compound, symmetry, method, calculated band gap E_g [eV]
BaN4Zr3, "P63/mmc, hexagonal", r2SCAN meta-GGA, 0.0